With HSE, we obtain for Mn₂Cd₂SeTe₃ (space group P3m1, trigonal) (remark: not the ground state) a theoretical band gap of 1.45 eV.
With HSE, we obtain for TaZr₃C₂N₂ (space group R3̄m, rhombohedral) (biaxial ε_∥ = +3%, (0001) plane) a density of states within about 0.2 eV of the Fermi level of 0.271 states/eV per atom, an energy relative to the unstrained cell of 34.48 meV/atom and a mean in-plane stress, positive in tension of 14.99 GPa.